DFT results

Within r2SCANh, Mg32GeC15 (Im-3m) is found to have a cell volume per atom of 13.7 A^3/atom. the Cu3Au4In (114) surface (I4/mmm) was studied in r²SCAN, where its work function equals 4.79 eV. LaZn3As3 (Pnma) was studied in HSE06 with spin-orbit coupling where it matters, at 300 K, where its hole density-of-states effective mass (HSE06) equals 0.41 m₀. SnGe3O8 (Immm) was studied in r²SCAN, where its magnetic moment per atom equals 0.00 μ_B/atom. LiInF4 (Pbcn) was studied in r²SCAN, where its energy of the self-trapped hole level above the valence band maximum equals 4.36 eV and its hole self-trapping energy equals 1.76 eV. Within r²SCAN, Be2TeSe (I-42d) is found to have a cell volume per atom of 19.8 A^3/atom. PdAuIn2 (P-3m1) was studied in r²SCAN, where its surface energy γ of the lowest-energy face in its most stable termination equals 0.75 J/m² and its work function Φ for the most stable facet and termination equals 4.00 eV. Within r2SCAN+U, Li2Mn2(PO4)3 (P21/c) is found to have a shear modulus μ of 53 GPa and an elastic modulus (E) of 127 GPa. Within r²SCAN, interstitial Cu in Gd3Al5O12 (Ia-3d) (remark: with the framework broken) is found to have an E_bind (single Cu interstitial) of -5.93 eV. TiTe5 (Cmcm) was studied in r2SCAN+D3, where its B0 equals 26 GPa. CsGaP (Immm) was studied in HSE06, where its computed smallest direct gap equals 1.19 eV and its computed band gap with SOC equals 0.27 eV. As measured, TaS3 (monoclinic, P21/m) has a density of 6.2 g/cm³ (X-ray diffraction). TaS3 (C2/m) was studied in r2SCAN+rVV10, where its mass density equals 5.86 g/cm³, its energy relative to the most stable decomposition products equals -56 meV atom⁻¹, its atomisation energy per atom equals 5.36 eV atom⁻¹ and its total density of states (TDOS) at EF equals 0.10 per eV per atom. Ba4HfO6 (R-3c) was studied in r²SCAN (remark: with a line 92% as strong at 112 cm⁻¹), where its frequency of the most intense Raman mode above 50 cm⁻¹ equals 78 cm-1. SrGa2O4 (P21/c) was studied in r²SCAN (remark: with most of the surface rearranged), where its elongation of the equilibrium morphology equals 1.06, its flatness of the minimum-surface-energy crystal shape equals 1.15, its proportion of the equilibrium particle surface occupied by the dominant facet type equals 20 %, its mean specific surface energy of the Wulff polyhedron equals 1.23 J/m², its nanoparticle formation energy (size 5 nm) equals -2.321 eV atom⁻¹ and its degree of sphericity of the equilibrium crystal habit equals 0.952. the D03 triiron silicide (110) surface was studied in RPBE, where its Ead of H using RPBE equals -0.71 eV, its Ead of S using RPBE equals -2.31 eV and its ΔE_H* − ΔE_S* (RPBE) equals 1.61 eV. The (001) surface of Hf2CuGe2 (C2/m) was studied in the study of adsorption in HSE06 (starting from r2SCAN's structures), where its hybrid-DFT (HSE06) adsorption energy for *H equals -0.541 eV. Within r2SCAN+rVV10, CaZr4Se8 (R-3m) is found to have a heat of formation of -1.69 eV atom⁻¹. Within r²SCAN, Mo16FeNi31 (Fmm2) (remark: the magnetic order is undecided) is found to have a largest atomic magnetic moment of 2.40 μB, a μ_0M_s of 0.00 T, an absolute spin polarisation at the Fermi level of 0.00 % and an energetic preference for ferromagnetism over the lowest-lying alternative ordering of -2 meV per magnetic atom. Within r²SCAN, Mn2Ni5Si (Pbam) is found to have a largest atomic magnetic moment of 3.60 μB, a μ_0M_s of 1.30 T, an absolute spin polarisation at the Fermi level of 16 % and an energetic preference for ferromagnetism over the lowest-lying alternative ordering of 39 meV per magnetic atom. Within r²SCAN, Ca7Ce8Re8MnH48 (F-43m) is found to have a heat of formation of -0.57 eV atom⁻¹. GaSbO2 (P63/mmc) (spin polarization neglected) was studied in r²SCAN, where its cell volume per atom equals 13.6 A^3/atom. Al-site Cu in aluminum monoxycarbide (Al2CO) (R-3m) was studied in r2SCAN, against HSE06's band edges, where its distance of the deepest charge transition level from the closer band edge equals 0.79 eV. Sc4GeS2 (Cmcm) was studied in r²SCAN, where its shear modulus μ equals 52 GPa and its elastic modulus (E) equals 132 GPa. Within GGA-PBEsol, Y3AlN (Pm-3m) is found to have a mass density of 4.84 g/cm³, an energy relative to the most stable decomposition products of -82 meV atom⁻¹ and a total density of states (TDOS) at EF of 0.38 per eV per atom.